{"formula": "uncovered Mo(110) surface", "case": "reaction OH* → O* + H* (ligand's decomposition on a metal; following H2O → OH* + H), A = 1.12 nm² per surface cell", "xc": "r²SCAN+rVV10", "transition-state interatomic distance of the O–H bond broken in the reaction [Å]": 1.16, "lower-bound estimate of the transition structure's imaginary frequency [cm^-1]": 1120}
{"formula": "low-cristobalite SiO₂(101) with 4.9 single silanol groups per square nanometre", "case": "reaction O-SiH2(NHtBu)* → O-SiH2(NH2)* + Me2C=CH2 (alkene elimination; following O-H* + SiH2(NHtBu)2 → O-SiH2(NHtBu)* + tBuNH2; the grafted Si is bonded to one O of the surface), A = 1.63 nm² per surface cell", "xc": "r²SCAN+rVV10", "d(O–H) at the TS (bond formed) [Å]": 1.40, "d(N–H) at the TS (bond formed) [Å]": 1.02, "transition-state interatomic distance of the N–C bond broken in the reaction [Å]": 2.26, "transition-state interatomic distance of the C–H bond broken in the reaction [Å]": 1.25, "transition-state interatomic distance of the O–H bond broken in the reaction [Å]": 2.29, "lower-bound estimate of the transition structure's imaginary frequency [cm^-1]": 469}
{"formula": "clean (110) surface of tungsten", "case": "reaction PhPO3H2 → C6H6O3P* + H* (by O-H scission; PhPO3H2 = phenylphosphonic acid), A = 1.13 nm² per cell", "xc": "r²SCAN+rVV10", "O–H separation at the saddle point for the bond that breaks [Å]": 1.16, "minimum possible magnitude of the transition state's imaginary frequency [cm^-1]": 889, "zero-point energy correction to the transition-state energy relative to the separated reactants [eV]": -0.27}
{"formula": "clean (0001) surface of ruthenium", "case": "reaction tBuCOOH → O2CtBu* + H* (by O-H scission; tBuCOOH = pivalic acid), A = 1.01 nm² per cell", "xc": "r²SCAN+rVV10", "O–H separation at the saddle point for the bond that breaks [Å]": 1.26, "minimum possible magnitude of the transition state's imaginary frequency [cm^-1]": 1131, "zero-point energy correction to the transition-state energy relative to the separated reactants [eV]": -0.20}